Compound & Space group & System & Method & Local magnetic moment on Ta [μB] & Relaxation volume [Å3] & d$_{min}$(Ta-Si) [Å] & d$_{min}$(Ta-W) [Å] \\
\hline
tetragonal tungsten silicide (WSi$_{2}$) & I4/mmm & added Ta atom, having taken the site of one W, which it pushed off & r2SCAN & 0 & 30.9 & 2.49 & 3.22 \\